First-principles data

bare Ni(111) surface, ordered monolayer of the amine C4H11N (R-NH2 → RNH2*, R = butyl), grafting density 5.5 molecules/nm², 2 per simulation cell / optB88-vdW on rev-vdW-DF2 geometries (remark: not checked against measurements) / reaction energy per molecule (from the uncoated surface and the gas, negative if favourable) -1.15 eV
bare wurtzite ZnO(10-10), ordered monolayer of the thiol C2H6S (R-SH → RS* + H*, R = ethyl, H* on a surface anion), 4.47 molecules per nm², 3 per cell / optB88-vdW on rev-vdW-DF2 geometries (remark: not checked against measurements) / reaction energy per molecule (from the uncoated surface and the gas, negative if favourable) -2.01 eV
bare rutile GeO₂(110), ordered monolayer of the alcohol C8H18O (R-OH → RO* + H*, R = octyl, H* on a surface anion), grafting density 2.8 molecules/nm², 1 per simulation cell / rev-vdW-DF2 (remark: not checked against measurements; sensitive to the slab's thickness) / reaction energy per molecule (from the uncoated surface and the gas, negative if favourable) -2.10 eV / reaction energy per area (from the uncoated surface and the gas, negative if favourable) -5.9 eV/nm²
diamond(111) with complete H termination of the top C atoms, one H each, ordered monolayer of the alkene C12H7F17 (C-H* + R-CH=CH2 → C-CH2CH2R*, R = 1H,1H,2H,2H-perfluorodecyl), grafting density 3.65 molecules/nm², 2 per simulation cell / r2SCAN+rVV10 on rev-vdW-DF2 geometries (remark: not checked against measurements) / reaction energy per molecule (from the uncoated surface and the gas, negative if favourable) -1.18 eV